DFT results

According to r²SCAN+rVV10, an M-phase (P21/c) HfO₂ (011) film with 4 layers of metal ions and vacuum on both sides (clean surface) (remark: not checked against measurements; the k-mesh can miss a band edge) has an ionization energy averaged over both surfaces of 6.46 eV, a depth of the conduction band minimum below the vacuum level, averaged over both faces of 1.86 eV and a calculated band gap (counting any surface states) of 4.6 eV.